DFT results

monoclinic Ni3Cu4Zn intermetallic (C2/m) by DFT-r2SCAN => plasma energy 5.25 eV, root mean square (RMS) electron velocity on the Fermi surface 4.73 ×10⁵ m/s, λ × ρ_0 8.90 ×10⁻¹⁶ Ω m², plasma frequency along the direction where it is lowest 4.81 eV, Drude plasma energy (maximum over directions) 5.55 eV, electrical resistivity times electron mean free path (ρ·λ) for transport along the best axis 7.22 ×10⁻¹⁶ Ω m²
monoclinic La3Cu4Au2 intermetallic (C2/m) by DFT-r2SCAN (remark: metallic, and in good metals electrons carry most of the heat) => Pugh's ratio B/G 4.16, compressional wave velocity 3.39 km/s, transverse wave speed c_T 1.45 km/s, average speed of sound 1.64 km/s, Θ_D 174 K, minimum lattice contribution to the thermal conductivity 0.45 W/m-K
hexagonal Mg3Zn4 intermetallic (P63/m) by DFT-r2SCAN => spectral width of the indefinite-permittivity range 0.00 eV, average interband dielectric loss factor ε″ over the 800–2500 nm band 90
trigonal nickel neptunium molybdenum oxide NiNpMoO6 (P-31c) by r²SCAN+U => calculated minimum direct band gap 1.00 eV, calculated band gap with SOC 0.88 eV